DFT results

rhombohedral AlBiO3, Pd_Al, on 1 of 8 sublattice sites / DFT-PBEsol / substitution energy E_sub 7.94 eV
ordered Ta0.25Nb0.75Mo in P2/m, #10 / DFT-r2SCAN / mean nearest-neighbour (NN) distance of niobium for a coordination number of 8 2.788 Å
Ge2Bi2S5 in P-3m1 / rVV10 / single-crystal elastic constant C33 54.41 GPa / single-crystal elastic constant C44 25.86 GPa / VRH Poisson's ratio 0.242
MnTa, (110)-cut slab, thickness t ≈ 13 Å / DFT-HSE06 / WF 4.79 eV
NiSrSi in P4/nmm, #129, V_Ni[0], supercell size: 24 atoms, reference: pure elements / DFT-PBEsol / E_f 1.18 eV
TiAu2 in I4/mmm, Si substituting for Au, 1 in 18 / DFT-r2SCAN / unit-cell edge length a 3.411 Å / unit cell dimension c 8.676 Å / average bond length at the dopant site (10 nearest neighbors) 2.785 Å / relative change in volume per atom -0.283 %
Al3CuAg(110) surface in I4mm, #107, d_slab = 5.9 Å / DFT-r2SCAN / γ_surf 1.20 J m-2
Hg2SiGeS2 in Pc / DFT-PBEsol / mass density 7.290 g/cm³ / mean nearest-neighbor separation 2.551 Å / unit-cell edge length a 6.226 Å / b lattice parameter 7.335 Å / unit cell dimension c 6.188 Å / interaxial angle β in the conventional cell 114.1 deg
η-Sn4Au(010) surface in Ccce, #68, d_slab = 17.6 Å / r²SCAN+rVV10+SOC (remark: doubtful) / electronic density of states near the Fermi level (within about 0.2 eV) 0.466 states/eV per atom
VTiN2 in P4/mmm, #123 / DFT-r2SCAN / atomic volume 9.1 Å3/atom
ordered Si0.5Ge0.5 in P-4m2, #115, V_Si[0] (site 1 of 2), 64-atom simulation cell / DFT-r2SCAN / mean outward displacement of first-shell atoms from the defect site -0.213 Å / maximum atomic displacement in the host lattice 0.296 Å
Bi5Sb7(010) surface in Cm, #8, d_slab = 13.2 Å / BEEF-vdW (remark: doubtful: the cells may differ in a second way, such as a distortion that only some of them made, so their differences needn't come from the stated change) / IP 4.49 eV
PdSrSb in I41md, #109 / DFT-r2SCAN / electronic density of states near the Fermi level (within about 0.2 eV) 0.398 states/eV per atom
MnPt in P4/mmm, #123, Al_Pt, on 1 of 16 sublattice sites / DFT-PBEsol (remark: doubtful: the run may have ended in a false, metastable or unconverged electronic or spin state) / electronic density of states near the Fermi level (within about 0.4 eV) 0.549 states/eV per atom / maximum atom-resolved spin moment 3.471 μB
Ir3NiSi2 in Pmc21 / DFT-r2SCAN / unit-cell edge length a 3.917 Å / b lattice parameter 7.470 Å / unit cell dimension c 5.305 Å
GaFeCaO4 in Cmcm, #63, Co_Fe, on 1 of 6 sublattice sites / DFT-r2SCAN / unit-cell edge length a 6.091 Å / b lattice parameter 9.257 Å / unit cell dimension c 6.404 Å / average bond length at the dopant site (4 nearest neighbors) 1.883 Å / relative change in volume per atom -0.189 %
Pd2Au5Ag2, (001) film, about 8 Å thick (on the ordered crystal's own axes), with Hg for the outermost Au / rev-vdW-DF2 / electronic density of states near the Fermi level (within about 0.2 eV) 0.309 states/eV per atom
In2Ag7Au3 in P2/m, #10, Sn_In, on 1 of 4 sublattice sites / DFT-PBEsol / electronic density of states near the Fermi level (within about 0.4 eV) 0.316 states/eV per atom
Nb3TiC3 in R3m, #160 / MACE-MPA-0 (machine-learned potential) / minimum optical phonon frequency ω_min at the Γ point (imaginary modes negative) 92.23 1/cm
ordered Sn0.375Ge0.625Se in Cm, #8 / r²SCAN+rVV10 / mean nearest-neighbour (NN) distance of tin for a coordination number of 3 2.772 Å / mean nearest-neighbour (NN) distance of germanium for a coordination number of 3 2.568 Å
TiFe4Zn in F-43m, neutral Ti-on-Fe antisite, 24-atom cell / v2-sregTM (remark: doubtful) / electronic density of states near the Fermi level (within about 0.4 eV) 0.833 states/eV per atom / spin polarisation in the vicinity of the Fermi level -19.06 % / net spin magnetic moment per cell 21.82 μB / maximum atom-resolved spin moment 1.927 μB
ordered Hf0.5Ti0.5Si2 in F222, #22 / DFT-r2SCAN / electronic density of states near the Fermi level (within about 0.4 eV) 0.327 states/eV per atom
Ni3Pt3Co in Imm2, #44 / HISS / net spin moment 0.86 μB/atom
RuLaCa2O6 in R-3, #148, Ir_Ru, on 1 of 4 sublattice sites / optB88-vdW (remark: doubtful: the moment doesn't fit the electron count, so bands are partly filled on this k-mesh) / net spin magnetic moment per cell 6.85 μB / maximum atom-resolved spin moment 1.849 μB